r²SCAN run on CsMoSbO6 (space group Ima2) finished: ΔE_f = -1.99 eV per atom
r²SCAN run on Sc5Sn3P (space group P63/mcm) finished: ΔE_f = -0.98 eV per atom
r²SCAN run on HfZrBiAs (space group #187) finished: ΔE_f = -0.85 eV per atom
r²SCAN run on ordered BaPt2Sb1.5As0.5 (space group #115) finished: ΔE_f = -0.88 eV per atom
r²SCAN run on K2Li2ThS4 (space group #12) finished: ΔE_f = -1.81 eV per atom
r²SCAN run on Ca2LaCu2Al7 (space group #166) finished: ΔE_f = -0.42 eV per atom
r²SCAN run on Cu5AgP (space group #123) finished: ΔE_f = 0.03 eV per atom
r²SCAN run on TiMnCoGe (space group #216) finished: ΔE_f = -0.33 eV per atom
r²SCAN run on BaPt2ZnAl (space group #119) finished: ΔE_f = -0.84 eV per atom
r2SCAN+rVV10 run on C5H6NO7V3 (space group #4) finished: ΔE_f = -1.20 eV per atom
r²SCAN run on Ce2RhN3 (space group #71) finished: ΔE_f = -1.31 eV per atom
r²SCAN run on Nb4GaSi (space group #124) finished: ΔE_f = -0.49 eV per atom
r2SCAN+rVV10 run on (NH4)2PtI6 (space group #225) finished: ΔE_f = -0.41 eV per atom
r²SCAN run on Th5Pb3 (space group #193) finished: ΔE_f = -0.39 eV per atom
r²SCAN run on Sc2ZrAg (space group #123) finished: ΔE_f = -0.12 eV per atom
r²SCAN run on Ti6C3O2 (space group #12) finished: ΔE_f = -1.68 eV per atom
r2SCAN+U run on Na2MnGaF8 (space group #65) finished: ΔE_f = -2.93 eV per atom
r²SCAN run on CrNi7As2Te2 (space group #139) finished: ΔE_f = -0.12 eV per atom
r²SCAN run on TlRaIO6 (space group #149) finished: ΔE_f = -1.18 eV per atom
r²SCAN run on Ti2Ni2IrPdAl2 (space group #115) finished: ΔE_f = -0.76 eV per atom
r2SCAN+U run on Pr2CoPtO6 (space group P21/c) finished: ΔE_f = -2.41 eV per atom
r2SCAN+rVV10 run on Cs6ZnS4 (space group #186) finished: ΔE_f = -1.28 eV per atom
r2SCAN+rVV10 run on Ra(OH)Cl·2H2O (space group #129) finished: ΔE_f = -1.60 eV per atom
r²SCAN run on YZrGa (space group #139) finished: ΔE_f = -0.52 eV per atom